DFT results

Q: What does r²SCAN+rVV10 with HSE06 band edges give for interstitial Mo in galena (PbS) [Fm-3m] (in the growth that favours it most, with chemical potentials relative to the elements of -0.3 eV for Mo) (remark: a lower state may be missing; not checked against measurements)?
A: The defect formation energy at the valence band maximum (q = +5) is 1.57 eV, the defect formation energy at the valence band maximum (q = +4) is 1.36 eV, the defect formation energy at the valence band maximum (q = +3) is 1.82 eV, the defect formation energy at the valence band maximum (q = +2) is 2.44 eV, the defect formation energy at the valence band maximum (q = +1) is 3.12 eV and the defect formation enthalpy with the Fermi energy at midgap is 2.97 eV.

Q: What does r²SCAN with HSE06 band edges give for As on the N site (AsN) in GaAl7N8 [Cm] (an ordered alloy, on the 2a site with 3 Al + 1 Ga neighbours at a mean 1.91 Å, in the growth that favours it most, with chemical potentials relative to the elements of -0.9 eV for As and -1.3 eV for N) (remark: an unsure finite-size correction; not checked against measurements)?
A: The defect formation energy at the valence band maximum (q = +5) is 3.68 eV.

Q: What does r²SCAN with HSE06 band edges give for interstitial Pt (Pt_i) in zinc-blende ZnS (in the growth that favours it most, with chemical potentials relative to the elements of -0.2 eV for Pt) (remark: a lower state may be missing; not checked against measurements)?
A: The defect formation energy at the valence band maximum (q = +2) is 1.44 eV, the defect formation energy at the valence band maximum (q = +1) is 1.80 eV, the defect formation energy at the valence band maximum (q = 0) is 2.66 eV and the defect formation enthalpy with the Fermi energy at midgap is 2.66 eV.

Q: What does r²SCAN with HSE06 band edges give for As on the Se site (AsSe) in MgZn7Se8 [F-43m] (an ordered alloy, on the 16e site with 4 Zn neighbours at a mean 2.47 Å, in the growth that favours it most, with chemical potentials relative to the elements of -0.22 eV for As and -1.48 eV for Se) (remark: not checked against measurements)?
A: The defect formation energy at the valence band maximum (q = +1) is 0.92 eV, the defect formation energy at the valence band maximum (q = 0) is 1.05 eV, the defect formation energy at the valence band maximum (q = -1) is 1.80 eV and the defect formation enthalpy with the Fermi energy at midgap is 0.55 eV.